{"compound": "Sc8Ge3SeS4", "space_group": "No. 166", "method": "DFT (r2SCAN)", "plasma energy [eV]": 3.74, "rms band velocity at the Fermi level [×10⁵ m/s]": 6.57, "ρ0λ product [×10⁻¹⁶ Ω m²]": 23.3}
{"compound": "Zr2ZnGa3", "space_group": "R-3m", "method": "DFT (r2SCAN)", "imaginary part of the dielectric constant due to interband transitions at 3 eV": 21, "imaginary part of the dielectric constant due to interband transitions at 5 eV": 13}
{"compound": "Y6CoPd2", "space_group": "P21/c", "method": "DFT (r2SCAN)", "Pd quadrupolar coupling magnitude [MHz]": 129, "highest ν_NQR(Pd) [MHz]": 34.3}
{"compound": "Y3In2Al4", "space_group": "C2/m", "method": "DFT (r2SCAN)", "real relative permittivity (n² − k²) at 633 nm": 3.4, "ε″(633 nm)": 22}
{"compound": "AlPSe3", "space_group": "C2/m", "method": "r2SCAN+rVV10", "computed direct band gap [eV]": 0.88}
{"compound": "Sc2In2S", "space_group": "R-3m", "method": "DFT (r2SCAN)", "atomic volume [A^3/atom]": 23}
{"compound": "sodium triniobate (NaNb3O8)", "space_group": "No. 59", "method": "DFT (r2SCAN)", "computed bandgap energy [eV]": 3.1}
{"compound": "RbNiSbF6", "space_group": "P3", "method": "r2SCAN+U", "rubidium 4p occupation number per atom": 6.0, "normalized first moment of the occupied Rb 4p projected density of states about the VBM [eV]": -8.33, "nickel 3d occupation number per atom": 8.1, "normalized first moment of the occupied Ni 3d projected density of states about the VBM [eV]": -2.36, "antimony 5s occupation number per atom": 1.7, "normalized first moment of the occupied Sb 5s projected density of states about the VBM [eV]": -5.54}
{"compound": "YCoNi2Ga4", "space_group": "No. 166", "method": "DFT (r2SCAN)", "mean Y Bader volume [Å^3]": 16.5, "mean Co Bader volume [Å^3]": 11.8, "mean Ni Bader volume [Å^3]": 14.5, "mean Ga Bader volume [Å^3]": 15.8}
{"compound": "CaPdGe2", "space_group": "No. 71", "method": "DFT (r2SCAN)", "N(EF) [per eV per atom]": 0.34}
{"compound": "NaAl2WO6", "space_group": "C2/c", "method": "r2SCAN+U", "electron density-of-states effective mass [m_e]": 9.6, "conduction-band effective DOS at 300 K [cm⁻³]": 7.5e+20, "energy offset of the next same-spin conduction band [eV]": 0.01, "effective mass of a hole (m*h) [m_e]": 20, "density-of-states mass md* for holes [m_e]": 11, "effective DOS Nv (T = 300 K) [cm⁻³]": 9.7e+20}
{"compound": "YNiAl2", "space_group": "No. 63", "method": "DFT (r2SCAN)", "mean atoms-in-molecules (AIM) charge on Y [e]": 1.59, "mean atoms-in-molecules (AIM) charge on Ni [e]": -3.19, "mean atoms-in-molecules (AIM) charge on Al [e]": 0.80}
{"compound": "K2Cu2HfS4", "space_group": "No. 12", "method": "r2SCAN shifted to the HSE06 gap", "n(589 nm, E ⊥ ab)": 2.44, "b-axis refractive index at 589 nm": 2.81, "n (E ∥ a, λ = 589 nm)": 3.03}
{"compound": "Tl3La2UTe6", "space_group": "No. 12", "method": "hybrid DFT (HSE06)", "computed bandgap energy [eV]": 1.4}
{"compound": "La4TaN5", "space_group": "No. 79", "method": "DFT (r2SCAN)", "CIELAB lightness L*": 48, "CIELAB red-green coordinate a*": -1, "CIELAB b*": -10, "CIELAB chroma": 10}
{"compound": "Mg2FeNbO6", "space_group": "No. 146", "method": "r2SCAN+U", "atomic volume [A^3/atom]": 11}